DFT results

formula & case & functional & remark & mean absolute C_Q(⁷¹Ga) (all sites) [MHz] & mean gallium-71 quadrupolar coupling magnitude C_Q for the 8 atoms with 4 oxygen nearest neighbours [MHz] & mean gallium-71 quadrupolar coupling magnitude C_Q for the 5 atoms with 5 oxygen nearest neighbours [MHz] \\
\hline
amorphous In-Ga-Zn oxide (In:Ga:Zn = 3:1:1) & 14 Ga atoms, defect-free, quenched sample 8 & r2SCAN & such values missed their lab check; a learned potential made the glass & 15.4 & 14.3 & 16.8 \\